Calculated properties

1. the aqueous cleavage of the Si-N bond of Si(SiH3)2(NH2)-NHSiH3 (a cluster model of silicon-rich nitride) by HF2⁻, 3 further explicit waters, etchant at 1 mol/L, associative path: PBE0-D3(BJ)/SMD//B3LYP-D4 (remark: this method missed its lab check) complexation free energy at 25 °C (reactant complex minus separated reactants) 23.6 kJ mol⁻¹, ΔG of the first intermediate (adduct) vs. separated reactants at 25 °C -15.5 kJ mol⁻¹, ΔG(separated reactants → transition state 2) for forming the Si–F bond at 25 °C 42.7 kJ mol⁻¹, Gibbs free energy of the second intermediate (adduct) relative to the separated reactants at 25 °C 8.8 kJ mol⁻¹, Gibbs energy of the third reaction intermediate (adduct) minus the summed Gibbs energies of the individual reactants at 25 °C 16.7 kJ mol⁻¹, ΔG_TS4 relative to the sum of the isolated reactants (H transfer, T = 25 °C) 31.3 kJ mol⁻¹
2. the aqueous cleavage of the Si-C bond of SiF3-C2H5 (a cluster model of a low-k film, as made or after a plasma) by water, 3 further explicit waters, in pure water, associative path: DLPNO-CCSD(T)/CBS//B3LYP-D4 plus ωB97M-V/SMD solvation (remark: this method missed its lab check) complexation free energy at 25 °C (reactant complex minus separated reactants) 26.1 kJ mol⁻¹, Gibbs free energy change for forming the intermediate adduct from the separated reactants at 25 °C 38.9 kJ mol⁻¹, G_rel of TS2 (Si–C scission + 2 H transfers, 25 °C, zero at isolated reactants) 161.7 kJ mol⁻¹, ΔGPC relative to isolated reactants (T = 25 °C) -68.3 kJ mol⁻¹
3. Ti–N bond-breaking step in wet etching of surface-oxidized titanium nitride by aqueous H2O2 (Ti(OH)3-NH2 cluster, no O–O scission), microsolvated by 3 extra waters, 1 mol/L etchant, metal binds the entering ligand first: ωB97M-V/C-PCM//B3LYP-D4 (remark: this method missed its lab check; includes the metal's uptake of water; the metal may hold too few waters) complexation free energy at 25 °C (reactant complex minus separated reactants) -16.1 kJ mol⁻¹, relative Gibbs energy of intermediate 1 (bond intact, new group other than H2O on the metal center, 25 °C, separated reactants = 0) -16.9 kJ mol⁻¹, Gibbs energy ΔG at 25 °C of transition state 2 (2 hydrogen transfers) referenced to infinitely separated reactants 13.0 kJ mol⁻¹, G(TS4) − G(separated reactants) for Ti-N cleavage at 25 °C -25.7 kJ mol⁻¹
4. reaction of the SiO2 model cluster Si(OSiH3)2(OH)-OH with two molecules of HF in water that breaks the Si–O bond, extra explicit H2O: 3, etchant: 1 mol/L, preassociated, mechanism: associative: ωB97M-V/SMD//B3LYP-D4 (remark: this method missed its lab check) complexation free energy at 25 °C (reactant complex minus separated reactants) 30.2 kJ mol⁻¹, free energy of TS1 (Si–F formation with H transfer) relative to the isolated reactants at 25 °C 60.4 kJ mol⁻¹, ΔG of the first intermediate (adduct) vs. separated reactants at 25 °C 47.0 kJ mol⁻¹, Gibbs free energy of the second intermediate (adduct) relative to the separated reactants at 25 °C 26.9 kJ mol⁻¹, G_rel of the 3rd TS (Si-O bond-breaking step, T = 25 °C, zero at isolated reactants) 33.6 kJ mol⁻¹, ΔGPC relative to isolated reactants (T = 25 °C) 6.8 kJ mol⁻¹
5. acid-promoted hydrolysis of the Zr–N linkage in ZrF3-NH2, a molecular model of surface-oxidised zirconium nitride, by H3O⁺ in the aqueous phase, hydrolysis reaction, 3 additional explicit waters, etchant concentration 1 mol/L: PBE0-D3(BJ)/SMD//B3LYP-D4 (remark: this method missed its lab check; includes the metal's uptake of water; the metal may hold too few waters) complexation free energy at 25 °C (reactant complex minus separated reactants) -132.1 kJ mol⁻¹, G_rel(TS) referenced to separated reactants, Zr-N bond cleavage plus H transfer, 25 °C -80.5 kJ mol⁻¹, ΔGPC relative to isolated reactants (T = 25 °C) -153.8 kJ mol⁻¹
6. oxidation of the Si-Si bond of Si(OH)2-Si by H2O2 with F⁻ in water, on an edge of a ten-atom silicon cage capped with H as on a (100) face (cluster model), 3 extra waters included explicitly, relative to the preassociated etchant at 1 M, multistep oxidation path: r²SCAN-D4/SMD//B3LYP-D4 (remark: this method missed its lab check) complexation free energy at 25 °C (reactant complex minus separated reactants) -7.9 kJ mol⁻¹, Gibbs free energy change at 25 °C from the separated reactants to transition state 1 (Si-F bond-forming step) 32.7 kJ mol⁻¹, ΔG of the first intermediate (adduct) vs. separated reactants at 25 °C 12.9 kJ mol⁻¹, free energy of the second transition state (Si–Si bond breaking) with respect to the isolated reactants at 25 °C 23.1 kJ mol⁻¹, free energy of intermediate 2, with the bond cleaved and a new group on the centre, relative to the isolated reactants at 25 °C -1.2 kJ mol⁻¹, Gibbs energy of the third transition state relative to the separated reactants (Si-O forms, O-O breaks and 2 H transfers, 25 °C) 20.7 kJ/mol
7. aqueous cleavage of the Si-Si bond of SiH(OSiH3)(SiH3)-SiH3 (a cluster model of silicon's native oxide) by HF with H3O⁺, reactants plus 3 explicit H2O, preformed etchant complex conc. 1 M, direct non-adduct route: ωB97M-V/SMD//B3LYP-D4 (remark: this method missed its lab check) complexation free energy at 25 °C (reactant complex minus separated reactants) 32.0 kJ mol⁻¹, transition-state free energy relative to infinitely separated reactants at 25 °C (Si–F bond forms as Si–Si bond breaks, with 4 H transfers) 126.7 kJ mol⁻¹, ΔGPC relative to isolated reactants (T = 25 °C) -86.6 kJ mol⁻¹
8. reaction of the SiGe model cluster SiH(GeH3)(OH)-GeH3 with HF2⁻ and NH4⁺ in water that breaks the Si–Ge bond, extra explicit H2O: 3, etchant: 1 mol/L, preassociated, mechanism: associative: LC-ωPBE-D3(BJ)/SMD//B3LYP-D4 (remark: this method missed its lab check) complexation free energy at 25 °C (reactant complex minus separated reactants) 20.1 kJ mol⁻¹, Gibbs free energy change at 25 °C from the separated reactants to transition state 1 (Si-F bond-forming step) 60.2 kJ mol⁻¹, ΔG of the first intermediate (adduct) vs. separated reactants at 25 °C 43.1 kJ mol⁻¹, Gibbs free energy change ΔG on going from the separated reactants to the second TS (Si–Ge scission) at 25 °C 74.0 kJ mol⁻¹, free energy of intermediate 2, with the bond cleaved and a new group on the centre, relative to the isolated reactants at 25 °C 62.2 kJ mol⁻¹, G(TS3, 3 H transfers) − ΣG(isolated reactants) at 25 °C 60.8 kJ mol⁻¹
9. Si-N cleavage reaction in the SiN_x wet etch by aqueous HF (model cluster SiF3-NHSi(NH2)3), microsolvated by 3 extra waters, 1 mol/L etchant, associative route: ωB97M-V/C-PCM//B3LYP-D4 (remark: this method missed its lab check) complexation free energy at 25 °C (reactant complex minus separated reactants) 9.5 kJ mol⁻¹, Gibbs free energy change at 25 °C from the separated reactants to transition state 1 (Si-F bond-forming step) 20.3 kJ mol⁻¹, ΔG of the first intermediate (adduct) vs. separated reactants at 25 °C -42.0 kJ mol⁻¹, ΔG(separated reactants → transition state 2) for forming the Si–O bond at 25 °C -15.2 kJ mol⁻¹, Gibbs free energy of the second intermediate (adduct) relative to the separated reactants at 25 °C -22.7 kJ mol⁻¹, G(TS3, 2 H transfers) − ΣG(isolated reactants) at 25 °C 3.6 kJ mol⁻¹
10. OH⁻-mediated Si–Ge bond scission in the SiGe model cluster Si(GeH3)(OH)2-GeH3 in water, microsolvated by 6 extra waters, 1 mol/L etchant, associative route: r²SCAN-D4/SMD//B3LYP-D4 (remark: this method missed its lab check) complexation free energy at 25 °C (reactant complex minus separated reactants) -30.1 kJ mol⁻¹, free energy of TS1 (Si–O formation with H transfer) relative to the isolated reactants at 25 °C 29.4 kJ mol⁻¹, ΔG of the first intermediate (adduct) vs. separated reactants at 25 °C -0.4 kJ mol⁻¹, Gibbs free energy change ΔG on going from the separated reactants to the second TS (Si–Ge scission) at 25 °C 2.7 kJ mol⁻¹, free energy of intermediate 2, with the bond cleaved and a new group on the centre, relative to the isolated reactants at 25 °C -39.8 kJ mol⁻¹, TS3 free energy referenced to the free reactants (H transfer, 25 °C) -40.6 kJ mol⁻¹
11. aqueous cleavage of the Si-O bond of SiH2(SiH3)-OH (a cluster model of silicon) by acid hydrolysis with H3O⁺, microsolvated by 3 extra waters, 1 mol/L etchant, associative route: r²SCAN-D4/SMD//B3LYP-D4 (remark: this method missed its lab check; probably too high, as the hydronium must stay beside the bond) complexation free energy at 25 °C (reactant complex minus separated reactants) 24.3 kJ mol⁻¹, Gibbs free energy change for forming the intermediate adduct from the separated reactants at 25 °C 49.6 kJ mol⁻¹, ΔGPC relative to isolated reactants (T = 25 °C) 27.3 kJ mol⁻¹
12. germanium–germanium bond cleavage of GeH(GeH3)(OH)–GeH3 by acid hydrolysis with H3O⁺ in water, modelling germanium, direct mechanism with no adduct intermediate, 3 additional explicit waters, etchant concentration 1 mol/L: ωB97M-V/C-PCM//B3LYP-D4 (remark: this method missed its lab check; probably too high, as the hydronium must stay beside the bond) complexation free energy at 25 °C (reactant complex minus separated reactants) 27.1 kJ mol⁻¹, free energy of the activated complex relative to the isolated reactants, Ge-O bond forming as the Ge-Ge bond breaks with H transfer, 25 °C 188.2 kJ mol⁻¹, ΔGPC relative to isolated reactants (T = 25 °C) 38.9 kJ mol⁻¹
13. the aqueous cleavage of the Hf-O bond of Hf(OH)3-OY(OH)2(H2O) (a cluster model of doped or mixed HfO2) by H3PO4, 3 further explicit waters, etchant at 1 mol/L, a path on which the metal first binds the new group: PBE0-D3(BJ)/SMD//B3LYP-D4 (remark: this method missed its lab check; includes the metal's uptake of water; the metal may hold too few waters; forms with a further bridge, which can be much lower, were left out) complexation free energy at 25 °C (reactant complex minus separated reactants) -141.5 kJ mol⁻¹, Gibbs free energy change at 25 °C from the separated reactants to transition state 1 (Hf-O bond-forming step) -113.6 kJ mol⁻¹, relative Gibbs energy of intermediate 1 (bond intact, new group other than H2O on the metal center, 25 °C, separated reactants = 0) -165.5 kJ mol⁻¹, Gibbs free energy of the second intermediate (bond intact, new non-water ligand on the metal) relative to the separated reactants at 25 °C -145.2 kJ mol⁻¹, G_rel of the 3rd TS (Hf-O bond-breaking step, T = 25 °C, zero at isolated reactants) -129.7 kJ mol⁻¹, ΔGPC relative to isolated reactants (T = 25 °C) -144.6 kJ mol⁻¹
14. the aqueous cleavage of the Si-H bond of Si(SiH3)3-H (a cluster model of silicon) by water, 6 further explicit waters, in pure water, direct path with no adduct: ωB97M-V/SMD//B3LYP-D4 (remark: this method missed its lab check) complexation free energy at 25 °C (reactant complex minus separated reactants) 19.9 kJ mol⁻¹, relative Gibbs free energy of the TS for Si–O formation, Si–H cleavage and 4 H transfers at 25 °C (separated reactants = 0) 141.6 kJ mol⁻¹, ΔGPC relative to isolated reactants (T = 25 °C) -14.7 kJ mol⁻¹
15. aqueous Si-Br scission on post-halogen-etch Si (Si(SiH3)3-Br cluster) with F⁻ as the attacking species, cluster-continuum, 1 added explicit waters, etchant at 1 M, addition–elimination via an adduct: ωB97M-V/SMD//B3LYP-D4 (remark: this method missed its lab check; with so few waters the separated reactants lie too high, so the etchant seems too reactive) complexation free energy at 25 °C (reactant complex minus separated reactants) 21.1 kJ mol⁻¹, Gibbs free energy change for forming the intermediate adduct from the separated reactants at 25 °C -79.3 kJ mol⁻¹, ΔGPC relative to isolated reactants (T = 25 °C) -84.3 kJ mol⁻¹
16. hydrolysis of the Si-H bond of Si(GeH3)3-H (a cluster model of SiGe) by water assisted by H3PO4 in aqueous solution, direct mechanism with no adduct intermediate, 3 additional explicit waters, etchant concentration 1 mol/L: r²SCAN-D4/SMD//B3LYP-D4 (remark: this method missed its lab check) complexation free energy at 25 °C (reactant complex minus separated reactants) 31.4 kJ mol⁻¹, relative Gibbs free energy of the TS for Si–O formation, Si–H cleavage and 4 H transfers at 25 °C (separated reactants = 0) 132.2 kJ mol⁻¹, ΔGPC relative to isolated reactants (T = 25 °C) -10.6 kJ mol⁻¹
17. splitting of the Ge-Ge bond by HF under aqueous conditions in the Ge(GeH3)(OH)2-GeH3 cluster representing germanium, no explicit water beyond the model, etchant concentration 1 mol·L⁻¹, direct mechanism, no adduct formed: ωB97M-V/C-PCM//B3LYP-D4 (remark: this method missed its lab check) complexation free energy at 25 °C (reactant complex minus separated reactants) -2.4 kJ mol⁻¹, free energy of the activated complex relative to the isolated reactants, Ge-F bond forming as the Ge-Ge bond breaks with H transfer, 25 °C 183.4 kJ mol⁻¹, ΔGPC relative to isolated reactants (T = 25 °C) -23.8 kJ mol⁻¹
18. aqueous reaction Si(NHSiH3)2(NH2)-NH2 + H2PO4⁻ (Si–N scission, SiN_x cluster model), microsolvated by 3 extra waters, 1 mol/L etchant, associative route: r²SCAN-D4/SMD//B3LYP-D4 (remark: this method missed its lab check) complexation free energy at 25 °C (reactant complex minus separated reactants) 12.9 kJ mol⁻¹, Gibbs free energy change at 25 °C from the separated reactants to transition state 1 (Si-O bond-forming step) 31.0 kJ mol⁻¹, ΔG of the first intermediate (adduct) vs. separated reactants at 25 °C -28.5 kJ mol⁻¹, Gibbs free energy of the second intermediate (adduct) relative to the separated reactants at 25 °C -25.8 kJ mol⁻¹, ΔG‡(TS2, H transfer) measured from the separated reactants at 25 °C -25.2 kJ mol⁻¹, Gibbs energy of the third reaction intermediate (adduct) minus the summed Gibbs energies of the individual reactants at 25 °C -31.9 kJ mol⁻¹
19. B–O bond scission by H3PO4(aq) in the B(OH)2-OSi(OH)3 cluster model of borosilicate glass, cluster-continuum, 1 added explicit waters, etchant at 1 M, addition–elimination via an adduct: ωB97M-V/C-PCM//B3LYP-D4 (remark: this method missed its lab check) complexation free energy at 25 °C (reactant complex minus separated reactants) 2.5 kJ mol⁻¹, Gibbs free energy change at 25 °C from the separated reactants to transition state 1 (B-O bond-forming step) 35.7 kJ mol⁻¹, Gibbs free energy change for forming the intermediate adduct from the separated reactants at 25 °C 40.1 kJ mol⁻¹, G(TS2) − G(separated reactants) for B–O bond breaking with H transfer at 25 °C 53.8 kJ mol⁻¹, ΔGPC relative to isolated reactants (T = 25 °C) 20.9 kJ mol⁻¹
20. wet-etch step in which aqueous HF2⁻ breaks the Ge-H bond of SiGe (modeled as the cluster Ge(GeH3)(SiH3)2-H), direct mechanism with no adduct intermediate, 3 additional explicit waters, etchant concentration 1 mol/L: PBE0-D3(BJ)/SMD//B3LYP-D4 (remark: this method missed its lab check) complexation free energy at 25 °C (reactant complex minus separated reactants) 30.7 kJ mol⁻¹, activation free energy ΔG‡ for Ge–H scission with Ge–F bond formation and H transfer at 25 °C (referenced to infinitely separated reactants) 139.0 kJ mol⁻¹, ΔGPC relative to isolated reactants (T = 25 °C) 47.3 kJ mol⁻¹
21. aqueous Si–H oxidation of SiH2(OH)-H with peracetic acid as the oxidant, with 3 extra water molecules treated explicitly, 1 mol L⁻¹ etchant, oxidation via a multistep mechanism: ωB97M-V/SMD//B3LYP-D4 (remark: this method missed its lab check) complexation free energy at 25 °C (reactant complex minus separated reactants) 17.5 kJ mol⁻¹, first transition-state Gibbs energy referenced to infinitely separated reactants (silicon–oxygen bond formation and 2 hydrogen transfers, 25 °C) 67.1 kJ mol⁻¹, ΔG of the first intermediate (adduct) vs. separated reactants at 25 °C 66.5 kJ mol⁻¹, Gibbs free energy of the second intermediate (adduct) relative to the separated reactants at 25 °C 32.1 kJ mol⁻¹, Gibbs energy of the third transition state relative to the separated reactants (H-O forms, Si-H breaks, O-O breaks and 3 H transfers, 25 °C) 98.2 kJ/mol, ΔGPC relative to isolated reactants (T = 25 °C) -428.0 kJ mol⁻¹
22. H3O⁺-mediated Sn–O bond hydrolysis in Sn(OH)3–OSn(OH)3 (SnO2 cluster model) in aqueous solution, hydrolysis reaction, 4 additional explicit waters, etchant concentration 1 mol/L: ωB97M-V/SMD//B3LYP-D4 (remark: this method missed its lab check; includes the metal's uptake of water; the metal may hold too few waters; forms with a further bridge, which can be much lower, were left out) complexation free energy at 25 °C (reactant complex minus separated reactants) -108.9 kJ mol⁻¹, Gibbs energy of the transition state relative to the separated reactants (Sn-O breaks and 2 H transfers, 25 °C) -57.8 kJ/mol, ΔGPC relative to isolated reactants (T = 25 °C) -93.8 kJ mol⁻¹
23. aqueous-phase Al–N bond scission by HF + H3O⁺ in the AlN model cluster Al(NH2)2(NH3)-NHAl(NH2)2(NH3), via initial addition of the incoming ligand to the metal, 1 M etchant as a preformed complex, 3 added explicit waters: PBE0-D3(BJ)/SMD//B3LYP-D4 (remark: this method missed its lab check; includes the metal's uptake of water; the metal may hold too few waters; forms with a further bridge, which can be much lower, were left out) complexation free energy at 25 °C (reactant complex minus separated reactants) -407.0 kJ mol⁻¹, Gibbs free energy change at 25 °C from the separated reactants to transition state 1 (Al-F bond-forming step) -367.7 kJ mol⁻¹, intermediate free energy referenced to the free reactants (bond not yet broken, entering group other than water bonded to the metal, 25 °C) -435.2 kJ mol⁻¹, Gibbs free energy change ΔG on going from the separated reactants to the second TS (Al–N scission) at 25 °C -364.7 kJ mol⁻¹, ΔGPC relative to isolated reactants (T = 25 °C) -458.3 kJ mol⁻¹
24. Si(NHSiH3)(NH2)2-NHSiH3 + NH4⁺/HF2⁻ reaction in water (Si–N cleavage, silicon nitride cluster model), extra explicit H2O: 3, etchant: 1 mol/L, preassociated, mechanism: associative: ωB97M-V/C-PCM//B3LYP-D4 (remark: this method missed its lab check) complexation free energy at 25 °C (reactant complex minus separated reactants) 25.7 kJ mol⁻¹, Gibbs free energy change at 25 °C from the separated reactants to transition state 1 (Si-F bond-forming step) 38.3 kJ mol⁻¹, ΔG of the first intermediate (adduct) vs. separated reactants at 25 °C -28.9 kJ mol⁻¹, ΔG‡(TS2, H transfer) measured from the separated reactants at 25 °C -18.6 kJ mol⁻¹, Gibbs free energy of the second intermediate (adduct) relative to the separated reactants at 25 °C -21.4 kJ mol⁻¹, free-energy change at 25 °C on going from the isolated reactants to the third transition state (formation of the Si-F bond) 14.2 kJ mol⁻¹
25. the aqueous cleavage of the Si-Si bond of SiF3-SiH2F (a cluster model of silicon) by HF, 3 further explicit waters, etchant at 1 mol/L, associative path: ωB97M-V/SMD//B3LYP-D4 (remark: this method missed its lab check) complexation free energy at 25 °C (reactant complex minus separated reactants) 5.6 kJ mol⁻¹, Gibbs energy of the first transition state relative to the separated reactants (Si-F forms, Si-O forms and H transfer, 25 °C) 31.1 kJ/mol, Gibbs free energy change for forming the intermediate adduct from the separated reactants at 25 °C 18.2 kJ mol⁻¹, free-energy change at 25 °C on going from the separated reactants to the second transition state (in which Si–Si breaks and H is transferred) 90.3 kJ mol⁻¹, ΔGPC relative to isolated reactants (T = 25 °C) -130.2 kJ mol⁻¹
26. Si(SiH3)(OH)2-H + H2O2 + HCl reaction in water oxidizing the Si-H bond (silicon cluster model), 3 extra waters included explicitly, relative to the preassociated etchant at 1 M, multistep oxidation path: LC-ωPBE-D3(BJ)/SMD//B3LYP-D4 (remark: this method missed its lab check) complexation free energy at 25 °C (reactant complex minus separated reactants) 10.4 kJ mol⁻¹, first transition-state Gibbs energy referenced to infinitely separated reactants (silicon–oxygen bond formation and 2 hydrogen transfers, 25 °C) 59.8 kJ mol⁻¹, Gibbs free energy change for forming the intermediate adduct from the separated reactants at 25 °C 45.8 kJ mol⁻¹, free energy of the second transition state with respect to the isolated reactants, H–O bond making, Si–H bond breaking, O–O bond breaking and 2 H transfers, 25 °C 120.8 kJ mol⁻¹, ΔGPC relative to isolated reactants (T = 25 °C) -449.2 kJ mol⁻¹
27. the aqueous cleavage of the Si-O bond of SiF3-OGa(OH)2(H2O) (a cluster model of a silicate of Ga) by F⁻, 3 further explicit waters, etchant at 1 mol/L, associative path: PBE0-D3(BJ)/SMD//B3LYP-D4 (remark: this method missed its lab check; includes the metal's uptake of water; the metal may hold too few waters; forms with a further bridge, which can be much lower, were left out) complexation free energy at 25 °C (reactant complex minus separated reactants) -16.2 kJ mol⁻¹, Gibbs free energy change at 25 °C from the separated reactants to transition state 1 (Si-F bond-forming step) 3.2 kJ mol⁻¹, ΔG of the first intermediate (adduct) vs. separated reactants at 25 °C -31.9 kJ mol⁻¹, ΔG‡(TS2, H transfer) measured from the separated reactants at 25 °C -24.3 kJ mol⁻¹, Gibbs free energy of the second intermediate (adduct) relative to the separated reactants at 25 °C -27.1 kJ mol⁻¹, free-energy change at 25 °C on going from the isolated reactants to the third transition state (formation of the Si-O bond) -4.9 kJ mol⁻¹
28. the aqueous cleavage of the Si-O bond of Si(C(CH3)3)(CH3)2-OSiH3 (a cluster model of a silylated oxide or low-k film) by F⁻, 3 further explicit waters, etchant at 1 mol/L, associative path: ωB97M-V/SMD//B3LYP-D4 (remark: this method missed its lab check) complexation free energy at 25 °C (reactant complex minus separated reactants) 34.3 kJ mol⁻¹, Gibbs free energy change at 25 °C from the separated reactants to transition state 1 (Si-F bond-forming step) 97.8 kJ mol⁻¹, Gibbs free energy change for forming the intermediate adduct from the separated reactants at 25 °C 94.8 kJ mol⁻¹, Gibbs free energy change ΔG on going from the separated reactants to the second TS (Si–O scission) at 25 °C 106.1 kJ mol⁻¹, ΔGPC relative to isolated reactants (T = 25 °C) 53.6 kJ mol⁻¹
29. the aqueous oxidation of the Si-Ge bond of SiH(GeH3)(OH)-GeH3 (a cluster model of SiGe) by H2O2 with HCl, 3 further explicit waters, etchant at 1 mol/L, its parts already together, multistep oxidation: ωB97M-V/C-PCM//B3LYP-D4 (remark: this method missed its lab check) complexation free energy at 25 °C (reactant complex minus separated reactants) 22.5 kJ mol⁻¹, free energy of TS1 (Si–O formation with H transfer) relative to the isolated reactants at 25 °C 43.7 kJ mol⁻¹, Gibbs free energy change for forming the intermediate adduct from the separated reactants at 25 °C 38.6 kJ mol⁻¹, G_rel of TS2 (Ge–O formation, Si–Ge and O–O scission, H-transfer, 25 °C, zero at isolated reactants) 92.5 kJ mol⁻¹, ΔGPC relative to isolated reactants (T = 25 °C) -451.2 kJ mol⁻¹
30. the aqueous cleavage of the Ge-Ge bond of GeH(GeH3)(OH)-GeH3 (a cluster model of germanium) by HF2⁻ with NH4⁺, 3 further explicit waters, etchant at 1 mol/L, its parts already together, direct path with no adduct: ωB97M-V/C-PCM//B3LYP-D4 (remark: this method missed its lab check) complexation free energy at 25 °C (reactant complex minus separated reactants) 32.2 kJ mol⁻¹, free energy of the activated complex relative to the isolated reactants, Ge-F bond forming as the Ge-Ge bond breaks with H transfer, 25 °C 138.8 kJ mol⁻¹, ΔGPC relative to isolated reactants (T = 25 °C) 8.6 kJ mol⁻¹
31. silicon nitride wet-etch step in which aqueous H3O⁺ breaks the Si-N bond of the model cluster Si(NH2)3-NH2 by acid hydrolysis, cluster-continuum, 1 added explicit waters, etchant at 1 M, addition–elimination via an adduct: r²SCAN-D4/SMD//B3LYP-D4 (remark: this method missed its lab check; with so few waters the separated reactants lie too high, so the etchant seems too reactive) complexation free energy at 25 °C (reactant complex minus separated reactants) -51.9 kJ mol⁻¹, Gibbs free energy change at 25 °C from the separated reactants to transition state 1 (Si-O bond-forming step) -24.4 kJ mol⁻¹, ΔG of the first intermediate (adduct) vs. separated reactants at 25 °C -33.0 kJ mol⁻¹, Gibbs energy ΔG at 25 °C of transition state 2 (2 hydrogen transfers) referenced to infinitely separated reactants -34.5 kJ mol⁻¹, Gibbs free energy of the second intermediate (adduct) relative to the separated reactants at 25 °C -115.0 kJ mol⁻¹, G_rel of the 3rd TS (Si-N bond-breaking step, T = 25 °C, zero at isolated reactants) -79.2 kJ mol⁻¹
32. Si–O bond cleavage in the silicon oxynitride cluster model Si(OH)3-OSi(NH2)3 by HF together with H3O⁺ in aqueous solution, extra explicit H2O: 3, etchant: 1 mol/L, preassociated, mechanism: associative: PBE0-D3(BJ)/SMD//B3LYP-D4 (remark: this method missed its lab check) complexation free energy at 25 °C (reactant complex minus separated reactants) -42.9 kJ mol⁻¹, Gibbs free energy change at 25 °C from the separated reactants to transition state 1 (Si-F bond-forming step) -0.5 kJ mol⁻¹, Gibbs free energy change for forming the intermediate adduct from the separated reactants at 25 °C -33.7 kJ mol⁻¹, G(TS2) − G(separated reactants) for Si–O bond breaking with H transfer at 25 °C -8.1 kJ mol⁻¹, ΔGPC relative to isolated reactants (T = 25 °C) -48.1 kJ mol⁻¹